Computed values

crystal	symmetry	system	functional	remark	result
ReTiMo₂Te₈	#25	-	r²SCAN+rVV10	-	average volume per atom 25.9 Å³ per atom
Ag₂CdSe₄	#88	at 4 gigapascals	GGA-PBEsol	doubtful: the cell's symmetry or starting geometry may have kept it from a lower structure	min. optical phonon freq. at Γ (imag. as negative) 45.78 cm⁻¹